First-principles data

4H-SiC in P63mc, Be on Si's site next to vanadium (V, which isn't a vacancy) on Si's site, 4H polytype, charge -2, spin 1/2, on the hexagonal site of Si and the quasi-cubic site of Si, about Cs symmetry, nucleus: C with 3 Si at 1.86 to 1.87 Å and 1 V at 2.09 Å, 2.09 Å from the atom with the most spin / DD-PBE0 on HSE06 geometries / carbon-13 contact hyperfine coupling: -18.6 MHz / anisotropic ¹³C HFC A_aniso (A∥ = A_iso + 2A_aniso): -0.95 MHz / N↑ − N↓ in the atom's Voronoi cell: 0.004 electrons
C in Fd-3m, Al on C's site next to S on C's site, charge 0, spin 1/2, about Cs symmetry, nucleus: C with 4 C at 1.53 to 1.55 Å, 3.02 Å from the atom with the most spin, mean of 2 alike / DD-PBE0 on HSE06 geometries / carbon-13 contact hyperfine coupling: 14.8 MHz / anisotropic ¹³C HFC A_aniso (A∥ = A_iso + 2A_aniso): 0.65 MHz / N↑ − N↓ in the atom's Voronoi cell: 0.005 electrons